First-principles data

formula; symmetry; functional; remark; result
CoMg14CaO16; P4/mmm; r2SCAN+U; -; "upper limit of the phonon spectrum 730 1/cm; frequency of the uppermost LO branch as q → 0 716 1/cm; average phonon frequency ⟨ω⟩ 381 1/cm; equivalent Debye temperature for the first phonon frequency moment 730 K; largest phonon DOS gap 16 1/cm; zero-point vibrational energy 70.8 meV/atom"
SnGa2MgAs4; I-42m; r2SCAN+rVV10; -; "upper limit of the phonon spectrum 339 1/cm; frequency of the uppermost LO branch as q → 0 339 1/cm; average phonon frequency ⟨ω⟩ 178 1/cm; equivalent Debye temperature for the first phonon frequency moment 341 K; largest phonon DOS gap 42 1/cm; zero-point vibrational energy 33.1 meV/atom"
MgSb2S4; C2/m; r2SCAN+rVV10; -; "upper limit of the phonon spectrum 360 1/cm; frequency of the uppermost LO branch as q → 0 360 1/cm; average phonon frequency ⟨ω⟩ 194 1/cm; equivalent Debye temperature for the first phonon frequency moment 371 K; largest phonon DOS gap 0 1/cm; zero-point vibrational energy 36.0 meV/atom"
Ag4Ni3Sb2O10; C2/m; r2SCAN+U; -; "upper limit of the phonon spectrum 696 1/cm; frequency of the uppermost LO branch as q → 0 684 1/cm; average phonon frequency ⟨ω⟩ 331 1/cm; equivalent Debye temperature for the first phonon frequency moment 635 K; largest phonon DOS gap 0 1/cm; zero-point vibrational energy 61.6 meV/atom"
Ir3Ba2O10; C2/m; r2SCAN; "has imaginary modes; may be too low, without LO-TO splitting"; upper limit of the phonon spectrum 786 1/cm
MnMgP4O12; C2/c; r2SCAN+U; -; "upper limit of the phonon spectrum 1377 1/cm; frequency of the uppermost LO branch as q → 0 1367 1/cm; average phonon frequency ⟨ω⟩ 525 1/cm; equivalent Debye temperature for the first phonon frequency moment 1007 K; largest phonon DOS gap 105 1/cm; zero-point vibrational energy 97.6 meV/atom"
SnHgAg2S4; I-42m; r2SCAN+rVV10; may be too low, without LO-TO splitting; upper limit of the phonon spectrum 353 1/cm
VNb6In2Cl18; R-3; r2SCAN+U; -; "upper limit of the phonon spectrum 367 1/cm; average phonon frequency ⟨ω⟩ 188 1/cm; equivalent Debye temperature for the first phonon frequency moment 361 K; largest phonon DOS gap 24 1/cm; zero-point vibrational energy 35.0 meV/atom; specific heat cv at 298 K 0.420 J/g·K"
Mg5SrSb4; P-3m1; r2SCAN+rVV10; -; "upper limit of the phonon spectrum 295 1/cm; frequency of the uppermost LO branch as q → 0 263 1/cm; average phonon frequency ⟨ω⟩ 151 1/cm; equivalent Debye temperature for the first phonon frequency moment 290 K; largest phonon DOS gap 0 1/cm; zero-point vibrational energy 28.1 meV/atom"
Na2UTeO7; Ama2; r2SCAN; -; "upper limit of the phonon spectrum 852 1/cm; frequency of the uppermost LO branch as q → 0 852 1/cm; average phonon frequency ⟨ω⟩ 337 1/cm; equivalent Debye temperature for the first phonon frequency moment 647 K; largest phonon DOS gap 51 1/cm; zero-point vibrational energy 62.8 meV/atom"
MgSb4Te7; P-3m1; r2SCAN+rVV10; -; "upper limit of the phonon spectrum 241 1/cm; frequency of the uppermost LO branch as q → 0 241 1/cm; average phonon frequency ⟨ω⟩ 97 1/cm; equivalent Debye temperature for the first phonon frequency moment 187 K; largest phonon DOS gap 0 1/cm; zero-point vibrational energy 18.1 meV/atom"
HfBa6O8; Fm-3m; r2SCAN; -; "upper limit of the phonon spectrum 555 1/cm; average phonon frequency ⟨ω⟩ 210 1/cm; equivalent Debye temperature for the first phonon frequency moment 402 K; largest phonon DOS gap 94 1/cm; zero-point vibrational energy 39.0 meV/atom; specific heat cv at 298 K 0.297 J/g·K"
calcium metavanadate; C2/c; r2SCAN; -; "upper limit of the phonon spectrum 1042 1/cm; frequency of the uppermost LO branch as q → 0 1042 1/cm; average phonon frequency ⟨ω⟩ 398 1/cm; equivalent Debye temperature for the first phonon frequency moment 763 K; largest phonon DOS gap 74 1/cm; zero-point vibrational energy 74.0 meV/atom"
Mn2Sr3O6; I4/mmm; r2SCAN+U; -; "upper limit of the phonon spectrum 749 1/cm; frequency of the uppermost LO branch as q → 0 693 1/cm; average phonon frequency ⟨ω⟩ 298 1/cm; equivalent Debye temperature for the first phonon frequency moment 571 K; largest phonon DOS gap 0 1/cm; zero-point vibrational energy 55.3 meV/atom"
BeZnSe2; P3m1; r2SCAN; -; "upper limit of the phonon spectrum 545 1/cm; frequency of the uppermost LO branch as q → 0 545 1/cm; average phonon frequency ⟨ω⟩ 227 1/cm; equivalent Debye temperature for the first phonon frequency moment 436 K; largest phonon DOS gap 106 1/cm; zero-point vibrational energy 42.3 meV/atom"
CuN4H12I4; C2/m; r2SCAN+rVV10; -; "upper limit of the phonon spectrum 3486 1/cm; frequency of the uppermost LO branch as q → 0 3486 1/cm"